r2SCAN+rVV10 gives Re_6 on clean β-Mo2N(001) (most stable configuration found, no reaction with the surface) (remark: this method missed its lab check; a larger cell may hold a lower, longer shape; rests on an intact structure that is metastable against reacting with the surface; the slab's magnetism may be an artefact; a cluster reacted with the surface in this method) a binding energy per atom relative to isolated adatoms (positive = bound) of 1.23 eV, an energy required to detach a single atom from the cluster onto the bare surface as an isolated adatom of 1.38 eV, an energy per atom relative to the bulk metal of 1.61 eV, a binding energy per atom relative to free atoms (positive = bound) of 6.35 eV, a fragmentation energy into adsorbed clusters of 4 and 2 atoms of 3.10 eV and a fragmentation energy into adsorbed clusters of 3 and 3 atoms of 3.38 eV.
DFT-r2SCAN gives Ga-site-doped GaN (P63mc, [Hf]/([Hf]+[Ga]) = 2.78%, N_Hf = 1.2×10²¹ cm⁻³) (regularly spaced neutral dopants, constrained to the pristine r2SCAN cell, no SO coupling) (remark: not checked against measurements) a Fermi level relative to the conduction band minimum in the rigid-band model of the undoped host with the same number of electrons of 1.338 eV and an electronic density of states at EF from the undoped band structure, rigidly filled with the same number of conduction electrons of 2e+21 per eV per cm³.
r2SCAN+rVV10 predicts that a shorted capacitor of wurtzite Al0.86B0.14N (0001) between N-ended MoN(0001) electrodes (8 cation planes thick, ordered alloy with zigzag chains of the rarer cation, NiAs-type MoN strained to fit the film, abrupt single-domain model) (remark: not checked against measurements; the electrode is strained by up to 6.4%; an electrode reconstructed; sensitive to spin) has an electric displacement D at the film center of 129.9 μC cm⁻².
DD-PBE0 on HSE06 geometries gives Rh incorporated on the Si sublattice (Rh_{Si}) in 4H-SiC [P6_3mc, No. 186] (4H polytype, charge 0, spin 1/2, on the hexagonal site of Si, about Cs symmetry, nucleus: C with 4 Si at 1.88 to 1.89 Å, 4.76 Å from the atom with the most spin) an isotropic ¹³C hyperfine coupling constant of 15.3 MHz, a dipolar ¹³C hyperfine coupling constant T (A∥ = a_iso + 2T) of 1.94 MHz and an atomic spin population (Voronoi partitioning) of 0.019 electrons.
HISS gives the Ti-vacancy pair (Ti_{In}–V_{O}) in bixbyite In2O3 (6-fold O-coordinated In site, mean distance 2.19 Å, total magnetic moment 1 μB for q = +2 and 0 μB for q = +1, metastable configuration for q = +1) (remark: a lower state was found; one charge is never the lowest (negative U); the pair isn't bound at some charges; from an extrapolated curve; such values missed their lab check) a Franck–Condon energy EFC in final charge state +1, from the ground-state geometry of initial charge state +2 of 0.61 eV and a mean number of phonons emitted (Huang–Rhys factor) on relaxing in charge state +1 from the charge +2 geometry of 26.
ωB97M-V/C-PCM//B3LYP-D4 with no outer waters gives the reduction [WOCl(OH)3(H2O)]⁻ + H⁺ + e⁻ = [WCl(OH)4(H2O)]⁻ in aqueous solution (remark: the same calculation in ωB97M-V/SMD missed its lab check) an E⁰ vs. standard hydrogen electrode of -0.85 V.
r2SCAN+rVV10//rev-vdW-DF2 predicts that conversion of adsorbed cyclic C(CH)CCCHCH into adsorbed CHC(C)CHCHC on Ni2Al3(10-11) with Al termination (remark: not checked against measurements) has a reaction energy E_rxn, non-interacting separate adsorbates of 0.30 eV.
r2SCAN+rVV10 gives one N2 molecule in non-crystalline GeO2 (at one cell's bottleneck, in a ring of 8 Ge and 8 O atoms, centred 2.1 Å from the nearest atom of the undisturbed glass, closest contact N to O 2.56 Å) (remark: a learned potential made the glass; the top is approximate, as no saddle converged) a distance covered in the barrier-crossing hop of 5.4 Å, a maximum displacement of any glass atom between the initial and final states of the hop of 0.2 Å, a diffusion barrier of that individual hop from its less stable site, with coarser settings of 0.84 eV and an energy barrier for that single jump from its lower-energy side at coarser settings of 0.85 eV.
rev-vdW-DF2 predicts that the band of the bend of SiH bonded to two Si and Sn (mixed with the bend of SiH bonded to three Si; the higher in wavenumber of 2 such; one mode per cell) at the reacting site before the step H* + H* → H2(g) (at neighbouring atoms of two dimers in one row (Si-H and Sn-H)) on hydrogen-covered 2×1 silicon (001) surface (cell area 2.4 nm²) (remark: not checked against measurements) has an infrared intensity per cell for polarization perpendicular to the surface of 0.0 km/mol.
ωB97M-V//ωB97X-D3(BJ) gives the gas-phase reaction MoCp2 + SiH3NHSiH3 → MoH(N(SiH3)2)Cp2 (second reactant: a molecular model of an imide bridge; surface modeled: silicon nitride) an Eckart tunnelling correction κ at 100 °C for the highest transition state in the singlet channel of 2.5, an Eckart tunnelling correction κ at 200 °C for the highest transition state in the singlet channel of 1.7, an Eckart tunnelling correction κ at 300 °C for the highest transition state in the singlet channel of 1.4 and an Eckart tunnelling correction κ at 400 °C for the highest transition state in the singlet channel of 1.3.
r2SCAN+rVV10 with HSE06 band edges gives Mg incorporated on the Mo sublattice (Mg_{Mo}) in hexagonal MoTe2 (under the most favourable growth conditions for the dopant, Δμ_Mg = -1.96 eV and Δμ_Mo = -0.73 eV relative to the elemental phases) (remark: not checked against measurements) a ΔEf(q = +1) with the Fermi energy at the VBM of 3.13 eV, a ΔEf(q = 0) with the Fermi energy at the VBM of 3.24 eV, a ΔEf(q = -1) with the Fermi energy at the VBM of 3.61 eV, a ΔEf(q = -2) with the Fermi energy at the VBM of 4.46 eV, a ΔEf(q = -3) with the Fermi energy at the VBM of 5.66 eV and a ΔEf(q = -4) with the Fermi energy at the VBM of 7.15 eV.
PBE0-D3(BJ)/SMD//B3LYP-D4 predicts that wet-chemical oxidation of the Si-C bond of Si(OH)F2-CH3 (low-k organosilicate cluster model) by aqueous CH3CO3H (with 3 extra water molecules treated explicitly, 1 mol L⁻¹ etchant, oxidation via a multistep mechanism) (remark: this method missed its lab check) has an overall free-energy barrier ΔG‡ (25 °C, largest climb from the reactants or any earlier minimum) of 120.8 kJ/mol and a log10(k_Eyring/s⁻¹) per bond at 25 °C with 1 mol/L etchant of -8.4.
DFT-r2SCAN gives solute Ga atoms in hexagonal MoP [P-6m2, No. 187] (Δμi ≤ 0 and vacancy E_f ≥ 0 as the only bounds on the rich limits, no limits from other compounds) (remark: this method missed its lab check; this route is in doubt) an equilibrium activation energy for diffusion by the Mo vacancy mechanism, relative to its most stable site (Mo-rich limit) of 9.06 eV and an equilibrium activation energy for diffusion by the Mo vacancy mechanism, relative to its most stable site (P-rich limit) of 4.82 eV.
B2GP-PLYP-D3(BJ)//ωB97X-D3(BJ) predicts that the gas-phase dissociative ionization e⁻ + AlMe2(hmds) → AlMe(hmds)⁺ (rearranged) + CH3 + 2 e⁻ (hmds: bis(trimethylsilyl)amido) (remark: not checked against measurements) has a thermochemical reaction threshold ΔE(0 K) of 8.87 eV.
DFT-PBEsol gives rock-salt SrO with 2 Be for Sr in 16 formula units (one quasi-random cell, stress-free, space group P-1, pseudocubic axes a ≤ b ≤ c, single domain at 0 K and fixed strain) (remark: the same calculation in r2SCAN+rVV10 missed its lab check) a smallest eigenvalue of the static dielectric tensor of 14.8, a middle principal value of the diagonalised static permittivity tensor of 15.6 and a largest eigenvalue of the static dielectric tensor of 16.7.
ωB97M-V//ωB97X-D3(BJ) predicts that the gas-phase protolysis WH2Cp2 + CH3C(O)OH → WH(CH3C(O)O)Cp2 + H2 has an Eckart tunnelling factor κ at 100 °C for the highest TS of 1.2, an Eckart tunnelling factor κ at 200 °C for the highest TS of 1.1, an Eckart tunnelling factor κ at 300 °C for the highest TS of 1.1 and an Eckart tunnelling factor κ at 400 °C for the highest TS of 1.1.